hexagonal La$_2$O$_3$ (P-3m1), V$_\text{O}$-Al$_\text{La}$, charge +1, spin 1/2, on the O site with 6 La at a mean 2.73 Å, about Cs symmetry, nucleus: La with 7 O at 2.32 to 2.73 Å, 7.43 Å from the atom with the most spin, mean of 2 alike by r2SCAN on HSE06 geometries (remark: the isotropic part lacks core polarization) -> isotropic HFCC for lanthanum-139 11.1 MHz, anisotropic ¹³⁹La hyperfine coupling constant b (A∥ = a + 2b) 0.19 MHz